[PBEsol (partly with r²SCAN force constants) + T-matrix] bixbyite In2O3 [Ia-3, No. 206], C interstitial, in the q = +4 charge state (remark: not checked against measurements; the defect's scattering is probably a little low; a charged defect's resonance can depend on the cell's size): lowest resonance frequency in phonon scattering from the phase shifts, including broad resonances = 2.0 THz
[optB88-vdW//rev-vdW-DF2] reaction Al(C2H5)3* → Al(C2H5)2* + C2H5* on Al-terminated γ-TiAl(110) precovered with 6.6 C2H5 per nm², periodic surface cell of 1.37 square nanometres (remark: the same calculation in rev-vdW-DF2 missed its lab check on clean surfaces' barriers; the surface itself rearranges; an adsorbed state may be short-lived; the barrier may be too high, as the path starts above the reactants' lowest state; the saddle has no imaginary mode on a rigid slab; the layer rearranges into a higher form than its reference, and a lower one may exist; may include a further rebuilding of the surface): energy barrier for the surface reaction from the adsorbed initial state = 3.40 eV
[rev-vdW-DF2] substitutional Rh at a top-layer Si site of the Si-terminated Mo3Si(110) surface (remark: this method missed its lab check on pure metals): substitutional formation energy E_form (Rh supplied by solid rhodium, Si removed to solid silicon) = 1.64 eV, impurity segregation energy, E(this site) − E(same site type 3.2 Å deep) = 0.48 eV
[DD-r²SCAN] cubic Y2O3, Co substituting for Y, 6-coordinate Y site, mean Y–O bond length 2.28 Å, spin-only moments 3 μB (charge +1) and 4 μB (charge 0), charge +1 in a higher-lying local minimum (remark: the same atoms are lower as another defect): generalized coordinate change ΔQ, charge states +1/0 = 2.54 amu^½ Å, largest shift in atomic position between the relaxed +1 and 0 charge states = 0.31 Å